DFT results

Crystal, System, Theory, Heat of solution of ruthenium on the molybdenum sublattice [eV], Solution energy of Ru on the Mo site at saturation [eV], Relaxation volume of Ru on the Mo site [Å3]
body-centered cubic Mo, dilute Ru solute, r²SCAN, 0.65, 0.72, -1.9